Computed values

rutile titanium dioxide in P4₂/mnm, point defect Fe_Ti, charge +1, spin 3/2, about C2v symmetry, nucleus: O with 2 Ti at 1.91 Å and 1 Fe at 2.04 Å, 2.04 Å from the atom with the most spin by r2SCAN on HSE06 geometries (remark: this charge is never the stable one; the ground state is unsure; in a test radical the isotropic part was over 25% off the all-electron value) -> ¹⁷O isotropic hyperfine coupling constant -0.50 MHz, electron–nuclear dipolar coupling constant T for ¹⁷O (A∥ = A_iso + 2T) 0.64 MHz
Pca2₁ ZrO₂ with 6.25% Si on the cation sites, (001) film with ε_xx = ε_yy = -1% in the film plane, one Zr₃₀Si₂O₆₄ SQS supercell, homogeneous reversal, former spacer layers carrying the polarization afterwards and former polar layers acting as spacers by r2SCAN+rVV10 -> V_TS per cation 33.36 Å^3, calculated energy band gap (at the transition state) 4.35 eV
*CH₃CH → *CH₂CH + *H on the N/Ti-terminated TiN(100) facet by rev-vdW-DF2 (remark: this method missed its lab check) -> activation energy from the adsorbed reactant 1.25 eV
a-Al₂O₃-coated a-InGa₃Zn₂O₈, Al atom (bonded to 4 O at 1.75 to 1.78 Å; 4.2 Å into the amorphous Al2O3 from the interface) in a stack by HSE06 ΔSCF (remark: atoms' shifts narrowly missed their lab check; one small model of the interface; the frozen core made Al's shifts 12% off in test molecules) -> Al 2p binding energy shift relative to the average inside the amorphous Al₂O₃ -0.42 eV
hydrogenated amorphous silicon nitride (a-SiN:H, 20 at.% H, Si₄₄N₆₂H₂₆ supercell), one Kr atom, at the bottleneck of one cell, in a ring of 9 Si and 9 N atoms, centered 1.71 Å from the nearest atom of the unperturbed glass, shortest contact Kr–H 2.30 Å by PBE0-D3(BJ) on r2SCAN+rVV10 geometries (remark: not checked against measurements; the glass is a bond-switching model) -> overall permeation barrier along the optimal minimum-energy path (MEP) through the glass, referenced to the isolated gas species 1.95 eV, diffusion barrier (highest point on the lowest-barrier path through the glass, relative to the lowest-energy site) 2.36 eV
In adatom on a free-standing 1T-HfS₂ monolayer containing a single top-layer S vacancy, where the adatom comes to rest from above, 2D periodic sheet model with 47 atoms by r2SCAN+rVV10 (remark: the spin state depends on the k-mesh) -> energy of the highest occupied state referenced to the atom-side vacuum level -5.00 eV, lowest unoccupied level relative to vacuum on the atom side -4.91 eV
aqueous cleavage of the Ge-O bond of GeH3-OH by H2O2 (keeping its O-O bond), extra explicit waters: 3, etchant: 1 M, mechanism: associative, path: alternative to the lowest found by LC-ωPBE-D3(BJ)/SMD//B3LYP-D4 (remark: this method missed its lab check; rough, as a constrained structure stands in for a saddle) -> activation free energy at 25 °C (largest rise from the reactants or any earlier minimum) 91.7 kJ mol⁻¹
HF + SiH(GeH₃)₂(SiH₃) → SiHF(GeH₃)₂ + SiH₄ (in water), 1 M undissociated species in pure water, implicit solvent only by LC-ωPBE-D3(BJ)/SMD//B3LYP-D4 (remark: checked against only a few measurements; the continuum hydrates HF too weakly) -> reaction Gibbs energy Δ_rG at 25 °C -80.3 kJ mol⁻¹
dried amorphous SiO₂ surface exposing strained Si sites (free OH density 1.4 nm⁻²), reaction SnCl4 → SnCl3* + Cl*, surface cell area 1.45 nm² by ωB97M-V//r2SCAN+rVV10 (remark: r2SCAN+rVV10 missed its lab check on barriers; an unconfirmed saddle; one patch of a glass that a learned potential made; the slab has a lower form) -> barrier height measured from the adsorbed state 0.63 eV, saddle-point energy relative to the isolated reactants -0.27 eV
gas-phase reaction CoCp(chd) → CoCp + chd, chd: 1,3-cyclohexadiene by ωB97M(2)//PBE0-D3(BJ) (remark: not checked against measurements; far from the other functionals) -> DH_298 (bond dissociation enthalpy) 423.9 kJ mol⁻¹
third TS of the aqueous GaCl₂(H₂O)-SbH₂ + HBr reaction (Ga-Sb bond-breaking pathway, cluster model of GaSb), 3 further explicit waters, etchant at 1 mol/L, its parts already together, a path on which the metal first binds the new group; at this point: Ga-Sb breaks by ωB97M-V/SMD//B3LYP-D4 -> Ga(central)–Sb(leaving) Wiberg index 0.49, IAO charge on the central Ga atom 0.70 e, q_IAO(leaving Sb) 0.55 e
halfway point of 1/6[112̄] slip on the (111) plane in random fcc Cu₀.₂₅Pd₀.₇₅, without solute segregation by RPBE on r2SCAN geometries (remark: not checked against measurements) -> γ_GSF 181 mJ/m²